Computed values

La2TiTe (R-3m, #166), on the lattice of La2IrTe
functional: DFT (PBEsol)
minimum optical phonon frequency ω_min at the Γ point (imaginary modes negative): 79.13 cm⁻¹

GaIn4P2As3 (Imm2), +3% biaxial strain in the (001) plane, other dimensions held
functional: r2SCAN meta-GGA
minimum optical phonon frequency ω_min at the Γ point (imaginary modes negative): 48.79 cm⁻¹

brookite TiO2 (Pbca), +0.8% uniaxial strain along [001]
functional: r²SCAN+D3(BJ)-ATM
minimum optical phonon frequency ω_min at the Γ point (imaginary modes negative): 124.6 cm⁻¹
mean high-frequency relative permittivity: 6.353
mean long-wavelength refractive index: 2.521
expt.: unstrained TiO2 (brookite, Pbca): refractive index 2.7; unstrained TiO2 (rutile, P42/mnm): electronic permittivity 7 (single crystal, direction not clearly stated)

Mg2Y2LuIn (P-3m1, #164), -0.75% biaxial strain in the (0001) plane
functional: DFT (PBEsol)
minimum optical phonon frequency ω_min at the Γ point (imaginary modes negative): 76.76 cm⁻¹

Zn3HgS4 (Cmmm, #65)
functional: PET-OMat-S (machine-learned potential)
minimum optical phonon frequency ω_min at the Γ point (imaginary modes negative): -133.7 cm⁻¹

GaAl2N3 (P-3m1, #164), at 8 GPa
functional: r2SCAN meta-GGA
minimum optical phonon frequency ω_min at the Γ point (imaginary modes negative): 183.5 cm⁻¹
mean κ_lat (T = 300 K): 30.19 W/mK
300 K lattice thermal conductivity (LTC) transverse to the c axis: 31.82 W/mK
κL along the c axis at 300 K: 26.93 W/mK
mean κ_lat of the monoisotopic crystal at T = 300 K: 30.46 W/mK

A15 Nb3Rh, +1.5% biaxial strain in the (001) plane
functional: HSE06 hybrid DFT
minimum optical phonon frequency ω_min at the Γ point (imaginary modes negative): 103.1 cm⁻¹

Mn4Pt3Ni (P4/mmm), on the lattice of Mn4Co3Ni
functional: DFT (PBEsol)
minimum optical phonon frequency ω_min at the Γ point (imaginary modes negative): 89.20 cm⁻¹

MoSi2-type Au2Al (I4/mmm, #139)
functional: vdW-DF3-opt2
minimum optical phonon frequency ω_min at the Γ point (imaginary modes negative): 85.89 cm⁻¹

Ba2HfOS3 (Immm)
functional: HSE06 hybrid DFT
minimum optical phonon frequency ω_min at the Γ point (imaginary modes negative): 17.01 cm⁻¹

In2GaAs2Sb (P-3m1)
functional: DFT (PBEsol)
minimum optical phonon frequency ω_min at the Γ point (imaginary modes negative): 58.87 cm⁻¹

CaIrSn (P4/nmm, #129)
functional: DFT (PBEsol)
minimum optical phonon frequency ω_min at the Γ point (imaginary modes negative): 84.95 cm⁻¹

Nb3As (Pm-3n, #223)
functional: r2SCAN meta-GGA
minimum optical phonon frequency ω_min at the Γ point (imaginary modes negative): 132.0 cm⁻¹

Hf6PtAl2 (P-62m, #189), at 8 GPa
functional: HSE06 hybrid DFT
minimum optical phonon frequency ω_min at the Γ point (imaginary modes negative): 92.11 cm⁻¹

ZrTiMo2N2 (Pm, #6)
functional: DFT (PBEsol)
minimum optical phonon frequency ω_min at the Γ point (imaginary modes negative): 142.0 cm⁻¹
electron-phonon interaction constant lambda: 0.475
300 K electron mean free path: 4.086 nm

V3Mo3Au2 (R32, #155), on the lattice of V3Mo3Ni2
functional: PET-OMat-S (machine-learned potential)
minimum optical phonon frequency ω_min at the Γ point (imaginary modes negative): 97.58 cm⁻¹

wurtzite beryllium telluride, at 4 GPa
functional: HSE06 hybrid DFT
minimum optical phonon frequency ω_min at the Γ point (imaginary modes negative): 68.56 cm⁻¹

Ag2InAlS2Se2 (C2, #5)
functional: PET-OMat-S (machine-learned potential)
minimum optical phonon frequency ω_min at the Γ point (imaginary modes negative): 24.06 cm⁻¹

Hf2Ta2Al3 (P6/mmm, #191)
functional: HSE06 hybrid DFT
minimum optical phonon frequency ω_min at the Γ point (imaginary modes negative): 76.76 cm⁻¹

RbKLi2Se2 (P4mm, #99), +3% biaxial strain in the (110) plane
functional: DFT (PBEsol)
minimum optical phonon frequency ω_min at the Γ point (imaginary modes negative): 68.13 cm⁻¹
mean high-frequency relative permittivity: 4.134
mean long-wavelength refractive index: 2.033

CrPb3SeTe3 (R3m, #160)
functional: SevenNet-l3i5 (machine-learned potential)
minimum optical phonon frequency ω_min at the Γ point (imaginary modes negative): 29.96 cm⁻¹

Sr2ZnO2Cl2 (I4/mmm, #139)
functional: r2SCAN meta-GGA
minimum optical phonon frequency ω_min at the Γ point (imaginary modes negative): 94.20 cm⁻¹

LaOBr (P4/nmm), at 1.5 GPa
functional: r2SCAN meta-GGA
minimum optical phonon frequency ω_min at the Γ point (imaginary modes negative): 96.75 cm⁻¹

Pd2CuSn (I4/mmm, #139), -3% biaxial strain in the (010) plane
functional: HSE06 hybrid DFT
minimum optical phonon frequency ω_min at the Γ point (imaginary modes negative): 96.46 cm⁻¹